Within r2SCAN meta-GGA, GaAlN2 (R3m) (biaxial ε_∥ = +3.6%, (0001) plane) is found to have an energy relative to the unstrained structure of 39.95 meV atom⁻¹ and an average in-plane stress (tensile positive) of 15.43 GPa.

Within r2SCAN meta-GGA, Sc2NiPtSb2 (P-4m2) is found to have a G_Hill of 64.43 GPa, a Hill-averaged Young's modulus of 163.4 GPa, a max. Γ phonon freq. (computed cell) of 273.2 cm-1, an energy relative to the composition-weighted average of ScPtSb and ScNiSb in their F-43m forms of 14.39 meV atom⁻¹, a Poisson's ratio (Voigt–Reuss–Hill average) of 0.268 and a polycrystalline longitudinal sound velocity of 5.020 km s⁻¹.

SnSiO4 (I-4) (-2.4% [100] uniaxial strain) was studied in r2SCAN meta-GGA, where its energy relative to the unstrained structure equals 1.548 meV atom⁻¹ and its applied uniaxial stress (σ > 0 for tension) equals -0.819 GPa.

Mg2CdZn2Se5 (R3m) was studied in r2SCAN meta-GGA (remark: without LO-TO splitting), where its highest-frequency Γ mode without LO–TO splitting equals 329 cm-1.